Calculated properties

dried amorphous SiO2, with strained, exposed Si and 1.4 free OH per nm², (tert-butyl)phosphine adsorbed, 1.45 nm² cell, gas at 10 Pa; transition-state theory on ωB97M-V//r2SCAN+rVV10 (remark: not checked against measurements; one patch of a glass that a learned potential made; the slab has a lower form); log10 θ_eq of the intact molecule at 250 °C, neglecting reactions -2.8
an O vacancy in amorphous In-Zn oxide (In:Zn = 2:1), 168-atom sample no. 1; r2SCAN + transition-state theory (remark: a learned potential made the glass; not checked against measurements); activation energy of the defect's diffusivity at charge +2, 100 to 400 °C 0.79 eV; log10 of the pre-exponential factor of the diffusion coefficient in cm²/s, q = +2, from 100 to 400 °C -0.7
bare W(110), surface W atom (bonded to 10 W, and to F of the adsorbate; level with the adsorbate-free surface's top heavy atom) beside intact adsorbed hexafluoroacetylacetone (enol), coverage 0.88 per nm²; PBEsol ΔSCF on r2SCAN+rVV10 geometries (remark: its lab check passed, but had no case like this); W 4f7/2 core-electron binding energy (CEBE) from E_F on a scale anchored to one measured line 31.27 eV; W 4f7/2 relative binding energy (substrate line set to zero) -0.12 eV
bixbyite indium(III) oxide (Ia-3), C_{i} diffusion, path: the lowest for long-range travel, charge +4; HSE06 (remark: a rival form or path lies close; not checked against measurements); pressure derivative of the migration barrier, dE_m/dP -0.7 Å3; lowest slope of migration energy vs. tensile biaxial strain in the (001) plane among hop orientations -78 meV/%; strain derivative of the migration barrier for biaxial strain in the (001) plane (tensile positive), maximum over orientations 64 meV/%; lower limit over orientations of the slope of hopping barrier versus tensile strain, uniaxial loading along [110] -57 meV/%; (∂E_m/∂ε)_max over orientations, uniaxial stress along [110], tension positive 100 meV/%
wurtzite GaN (P63mc), vacancy of N, charge 0, spin 1/2, about Cs symmetry, nucleus: Ga with 4 N at 1.94 to 1.95 Å, 3.2 Å from the atom with the most spin; HSE06 (remark: the isotropic part lacks core polarization); A_iso(⁶⁹Ga) 66.8 MHz; dipolar hyperfine coupling T(⁶⁹Ga) (A∥ = A_iso + 2T) 4.32 MHz
clean (110) surface of RuAl, surface Ru atom (bonded to 6 Al and 4 Ru, and to C of the adsorbate; 0.1 Å above the adsorbate-free surface's top heavy atom; one of 2 alike) beside intact adsorbed CH2, coverage 1.00 per nm²; r2SCAN on r2SCAN+rVV10 geometries; Q_Bader of Ru (ground state) -1.32 e; Bader charge on core-ionised Ru, counting the hole's positive charge -1.27 e
B3 aluminium phosphide, titanium on the aluminum site, charge +1, no free-carrier scattering, 1e20 defects/cm³, 300 K, relaxation-time approximation; PBEsol (partly with r2SCAN force constants) + T-matrix and Boltzmann transport (remark: the same calculation in r2SCAN missed its lab check on dopants that give free carriers; the defect's scattering is probably a little low); ν at 50% cumulative κ_L 2.1 THz; phonon MFP at 50% thermal conductivity accumulation 260 nm
pristine Ir(111), C atom (in CHO; bonded to H and O, and to Ir of the surface) of reacted HCHO (split into CHO (on Ir) and H (on Ir)), coverage 0.98 per nm²; r2SCAN ΔSCF on r2SCAN+rVV10 geometries (remark: other products may be lower); C 1s core-electron binding energy (CEBE) from E_F on a scale anchored to one measured line 285.19 eV
alpha-aluminum oxide (R-3c), phosphorus on the aluminum site, charge -3, spin 1/2, about C1 symmetry, nucleus: P with 2 O at 1.87 to 1.94 Å, part of the defect and with the most spin; r2SCAN on HSE06 geometries (remark: this charge is never the stable one; the isotropic part lacks core polarization); isotropic component of the phosphorus-31 hyperfine tensor 153 MHz; ³¹P anisotropic hyperfine coupling constant b (A∥ = a + 2b) 259 MHz
clean (110) surface of InP, C atom (bonded to 3 H and C) of intact adsorbed acetic acid, coverage 0.68 per nm²; r2SCAN ΔSCF on r2SCAN+rVV10 geometries (remark: not checked against measurements); C 1s core-level shift with respect to C bound to 3 H and another C in gaseous AcOH -0.79 eV; initial-state C 1s CLS vs. C with 3 H and one C as nearest neighbors in AcOH vapor 0.79 eV; relaxation contribution to the C 1s chemical shift, referenced to carbon bonded to 3 H and one C in the free AcOH molecule -1.58 eV
added Pb atom in a-SiCN:H (H content 39 at.%), charge 0, mean over cells; r2SCAN+rVV10 on r2SCAN geometries (remark: not checked against measurements; the glass is a bond-switching model; a lower path may be missing; charge or spin leaves the guest in some cells; an electronic state is unsure); ΔE‡ for 10 Å migration from the lowest-energy site 2.92 eV
aqueous-phase [Ga(C3H6NO2)(H2O)4]2+, octahedral, singlet, ligand bound by 1 amine N and 1 carboxyl O; ligand, in any protonation state: L-alaninate; B3LYP-D4/C-PCM with no outer waters; d(O–H) of the most positively charged hydrogen 0.974 Å; E_ZPE 525.0 kJ mol⁻¹; co-ordination number of the gallium centre 6
amorphous In-Ga-Zn oxide (In:Ga:Zn = 1:1:2), O atom (bonded to 1 In, 1 Ga and 1 Zn at 1.88 to 2.10 Å), defect-free, quenched sample 1; r2SCAN (remark: such values missed their lab check; a learned potential made the glass); electric quadrupole coupling constant C_Q of the O-17 nucleus 3.03 MHz; EFG asymmetry parameter η 0.49
gas-phase reaction Y(hfac)3 → Y(hfac)2 + hfac, hfac: hexafluoroacetylacetonato; ωB97M-V//PBE0-D3(BJ) (remark: not checked against measurements); bond-breaking enthalpy at 298 K 491.9 kJ mol⁻¹; reaction Gibbs energy, Δ_rG, at T = 298 K and p = 1 bar 428 kJ mol⁻¹; reaction Gibbs energy, Δ_rG, at T = 500 K and p = 1 bar 381 kJ mol⁻¹; reaction Gibbs energy, Δ_rG, at T = 700 K and p = 1 bar 334 kJ mol⁻¹
interstitial O in amorphous In-Ga oxide (In:Ga = 2:1), at a site where it rests at charge 0 as a peroxide ion, with O bonded to In at 2.14 Å, In at 2.15 Å, and O bonded to In at 2.27 Å, In at 2.28 Å, In at 2.63 Å; HSE06 (remark: a learned potential made the glass; not checked against measurements, and a related check on crystals missed; a single hole may be bound too weakly; one site in one model; includes a lasting rearrangement of the glass; a lower form of another sort isn't counted); effective electron correlation energy (U) -1.48 eV
bare amorphous InGaZnO4, surface Zn atom (bonded to 3 O, and to S of the adsorbate; 1.5 Å below the adsorbate-free surface's top heavy atom; one of 2 alike) beside reacted EtSH (split into C2H5S (on Zn) and H (on O)), coverage 0.86 per nm²; HSE06 ΔSCF on r2SCAN+rVV10 geometries (remark: its lab check passed, but had no case like this; one small patch, and a learned potential made the glass; its calibration, in a metal, may not carry over; other products may be lower); E_B(Zn 2p3/2) (adsorbate-free surface E_vac = 0, calibrated to one experimental line) 1027.40 eV
vacuum-separated ZrO2 (010) slab containing 4 cation planes and constructed from the nonpolar orthorhombic structure (space group Pbcn), indexed on a 5.0 × 5.6 × 5.2 Å cell, bare; one-shot HSE06 on r2SCAN+rVV10 orbitals and geometries (remark: not checked against measurements; the Pbcn crystal isn't quite a minimum; it may have no barrier to the lower form; only metastable); surface energy σ (mean of both faces) 2.4 J m-2; ΔE vs. bulk monoclinic (P21/c) 1096.5 meV per cation
Mo3Al8 (C2/m), 0.2 at.% excess Mo, cell with β = 101°; RPBE + dilute-defect thermodynamics (remark: the same calculation in r2SCAN missed its lab check on diffusion in compounds); c-axis effective activation energy for diffusion mediated by Al vacancies at 300 °C, E_f + E_m 2.50 eV; apparent activation energy for diffusion parallel to c by the Al interstitial mechanism at 300 °C, formation and migration energies combined 5.29 eV
monoclinic hafnia (P2_1/c), titanium on the hafnium site neighboring the hydrogen interstitial, charge +1, C1 symmetry, atom: the defect's H, with 1 O, 1 Ti and 1 Hf as neighbours; r2SCAN; highest single-atom vibrational wavenumber with all other atoms frozen 3482 cm-1; Einstein-oscillator wavenumber ν̃_E for one atom vibrating along its second-stiffest axis in an otherwise rigid lattice 949 cm-1; single-atom vibrational frequency in the softest direction with all other atoms frozen 567 cm-1
Y replacing Al in the Mo(110) / a-Al2O3 / Mo(110) stack with 6.2 O atoms per nm² in excess, 2.4 Å from the electrode's outer plane at interface 1, at a site bonded to 5 O, 8.9×10¹³ per cm²; r2SCAN (remark: one site in one model; not checked against measurements); formation energy at the electrode's Fermi level (against hcp Y and fcc Al) -0.76 eV
C2H5* on N/Ti-terminated TiN(100); optB88-vdW//rev-vdW-DF2 (remark: the same calculation in rev-vdW-DF2 missed its lab check); ΔE_form (ref. CH4(g) and H2(g)) 1.14 eV
N-substituted 3C-SiC (F-43m) at a doping level of 3.0×10²¹ atoms/cm³ (6.25% of Si lattice positions), periodic array of neutral dopants, at the undoped r2SCAN lattice, site symmetry 3m, no spin-orbit coupling; HSE06 on r2SCAN geometries (remark: not checked against measurements; the valence band edge is ill-defined); calculated mean energy of the majority-spin N p level in the gap (above the valence band edge) 1.00 eV; calculated bottom of the majority-spin N p level in the gap (above the valence band edge) 0.63 eV; calculated top of the majority-spin N p level in the gap (above the valence band edge) 1.18 eV; filling fraction of the majority-spin N p impurity level within the gap 100 %; share on N of the majority-spin N p level in the gap 35 %
[Ga(C2H6O7P2)(H2O)4]⁺ cation in water, octahedral, singlet, ligand bound by 2 phosphoryl O, protonated at alcohol O and phosphoryl O ×2; ligand, in any protonation state: 1-hydroxyethane-1,1-diphosphonate; B3LYP-D4/C-PCM with no outer waters; highest vibrational wavenumber in the harmonic approximation 3794 cm-1
second intermediate in the aqueous cleavage of the Si-Si bond of Si(SiH3)2(OH)-SiH3 (a cluster model of silicon) by OH⁻, 1 further explicit water, etchant at 1 mol/L, associative path; at this point: with the bond broken and a new group on the center; B3LYP-D4/C-PCM; Si-Si bond distance (bond to the leaving group) 4.029 Å